Computed values

Compound	Space group	Theory	Volume-normalised absorption cross-section of a small spherical particle in water over 400–700 nm [μm²/μm³]	Volume-normalised absorption cross-section of a small spherical particle in water over 700–1350 nm [μm²/μm³]
YCuGe	P63/mmc	r2SCAN	20	3.9
LaPt2In3	P6/mmm	r2SCAN	21	7.0
Ag4Te3Se2	C2/m	r²SCAN+rVV10	16	9.2
YSn2Te4	Cmcm	r²SCAN+rVV10	9.1	2.8